| Compound | Symmetry | System | Theory | Result |
|---|---|---|---|---|
| AuAg2Zn | P4/mmm | on the lattice of AuCu2Zn | r2SCAN meta-GGA | electronic DOS in a window of about ±0.2 eV centered on the Fermi energy 0.251 states/eV per atom; mean Fermi speed 11.77 10⁵ m/s |
| Au₂CaMg | No. 123 | [100], [001] shear strain component = +3.6% | r2SCAN+SOC | electronic DOS in a window of about ±0.2 eV centered on the Fermi energy 0.353 states/eV per atom; mean Fermi speed 8.771 10⁵ m/s; energy relative to the unstrained structure 2.620 meV/atom; shear stress 1.155 GPa |
| PtSb₂Sr | No. 65 | - | OFR2 | electronic DOS in a window of about ±0.2 eV centered on the Fermi energy 0.172 states/eV per atom |
| FeB-type TiSi | Pnma | -1% biaxial strain in the (001) plane | DFT (PBEsol) | electronic DOS in a window of about ±0.2 eV centered on the Fermi energy 0.300 states/eV per atom; energy relative to the unstrained structure 3.168 meV/atom; half-trace of the in-plane stress tensor (compression negative) -3.526 GPa |
| Ag₂PS₄ | No. 121 | - | r2SCAN meta-GGA | electronic DOS in a window of about ±0.2 eV centered on the Fermi energy 0.484 states/eV per atom |
| Mg3Cu2In | P4/mmm | -1.5% biaxial strain in the (001) plane | PBEsol+SOC | electronic DOS in a window of about ±0.2 eV centered on the Fermi energy 0.293 states/eV per atom |
| Au₂RhTa | No. 123 | - | MS-PBEl | electronic DOS in a window of about ±0.2 eV centered on the Fermi energy 1.105 states/eV per atom; mean Fermi speed 2.741 10⁵ m/s |
| CaNiAu | Imma | - | HSEsol | electronic DOS in a window of about ±0.2 eV centered on the Fermi energy 0.281 states/eV per atom |